| formula | symmetry | system | theory | remark | E$_{vac}$ − E$_{CBM}$ [eV] |
|---|---|---|---|---|---|
| NbSeI(001) surface | F$\bar{4}$3m | 10.7 Å thick film | HSE03+SOC | doubtful: this k-mesh is coarse for a metal | 4.28 |
| InAlAsSb | Pmn21 | (100) surface, 10.8 Å film | r²SCAN | - | 3.78 |
| Ga2AlB2As5 | Cm | (010) surface, 7.4 Å film | HSE06 | - | 4.06 |
| Al$_2$SSe$_2$(100) surface | Imm2 | 11.4 Å thick film | HISS | - | 3.57 |
| Zn$_5$SeTe$_4$(010) surface | Cm | 8.5 Å thick film | HSE06 | - | 3.08 |
| SbAsO3 | - | sheet | MGGAC | - | 1.69 |
| GaIn$_5$TeSe$_5$ | Cm | isolated sheet, 1L | SCAN | doubtful | 4.24 |
| MoWS$_4$ | Pc | isolated sheet, 2 layers thick | HSEsol | - | 3.92 |
| α-ZrNCl | Pmmn | isolated sheet, 3 layers thick | r2SCAN+rVV10 | - | 4.52 |
| CdZn3Te4 | Cm | (010) surface, 8.7 Å film | HISS+SOC | - | 3.16 |
| Ca$_2$Ge$_3$O$_8$(110) surface | C2/m | 5.1 Å thick film | HSE06 | - | 3.17 |
| IrPbNaH$_6$(110) surface | F$\bar{4}$3m | 5.2 Å thick film | PBEsol | - | 2.62 |
| Cs$_3$H$_2$F(001) surface | Immm | 13.0 Å thick film | SCAN+rVV10 | - | 0.50 |
| LaCoPoO6 | P312 | (11-20) surface, 10.4 Å film | PBEsol | - | 5.45 |
| ZnAlNO | Pca21 | (100) surface, 11.0 Å film | r²SCAN | - | 3.49 |
| scheelite YLiF$_4$(001) surface | - | 13.3 Å thick film | r²SCAN | - | 1.31 |
| VScO$_4$(010) surface | P2/c | 15.6 Å thick film | HSE06 | - | 4.75 |
| AlIn$_3$N$_3$P(010) surface | Cm | 7.1 Å thick film | HLE16 | - | 4.51 |
| PdBaS$_2$ | - | (110) surface slab, ~11 Å thick, outermost Ba replaced by Pb | HSE06 | - | 3.90 |
| HgPb$_2$O$_2$Cl$_2$(110) surface | C2/m | 7.3 Å thick film | LDA | - | 3.83 |
| In2PAs | Pmn21 | (010) surface, 17.0 Å film | HISS | - | 3.95 |
| ReCsF$_6$(11$\bar{2}$0) surface | R$\bar{3}$ | 4.0 Å thick film | PBEsol | - | 5.21 |
| SnGe$_4$C(010) surface | Cm | 7.6 Å thick film | optB86b-vdW | - | 4.42 |
| Ru$_2$BaO$_6$(11$\bar{2}$0) surface | P$\bar{3}$1m | 5.3 Å thick film | r²SCAN | - | 4.72 |